Task: estimate the HSE result for Pd on C's site in C (space group Fd-3m) (net spin 2 μB at charge 0 and 3 μB at charge -1) (remark: the spin is unsure; such values missed their lab check).
Answer: emission width at 0 K (electron capture at charge 0) 0.20 eV and emission width at 0 K (hole capture at charge -1) 0.22 eV

Task: estimate the r²SCAN result for interstitial In in cubic Sc2O3 (space group Ia-3) (in the lowest form on its migration path) (remark: a rival form or path lies close; not checked against measurements).
Answer: relaxation volume (charge +3, Fermi level at the valence band top) 15.1 Å³ and relaxation volume (charge +3, Fermi level at the conduction band bottom) 19.1 Å³